Computed values

TASK run on Mo2Te2SeS, sheet (remark: doubtful) finished: electron affinity χ = 3.65 eV
r²SCAN run on CNNbZr in #156, Hf_{Zr} defect (site 3 of 3), 16.7% Hf finished: unit-cell parameter a = 3.132 angstrom, lattice parameter c = 16.58 angstrom, average distance from the dopant site to its 6 nearest neighbors = 2.282 angstrom, atomic volume change ΔΩ/Ω_0 = -0.320 %
r²SCAN run on CuAu-type CuInS2, Zn_{In} defect, 1 in 8 finished: substitution energy = -0.06 eV
BEEF-vdW run on V2W3CN4 in P3m1, neutral W vacancy (site 3 of 3), 40-atom cell, from the pure elements (remark: doubtful: it includes the strain energy of another functional's geometry) finished: defect formation energy = -1.85 eV
GGA-PBEsol run on Hg2S3SeZn2 in #8, Bi_{Se} defect, 1 in 4 finished: substitution energy = 2.34 eV
vdW-DF2 run on (110) BPdPt2 surface in #63, 9.7 Å film finished: density of states N(E) averaged over approximately E_F ± 0.2 eV = 0.570 states/eV per atom
HSE run on (11-20) BrCa4IN2 surface in #166, 7.4 Å film finished: ionization potential (IP) = 3.81 eV
MACE-MPA-0+D3(BJ) (machine-learned potential) run on HfPt4S4Se6 in #8, 2D sheet, 1 layer finished: cleavage energy = 0.60 J m⁻²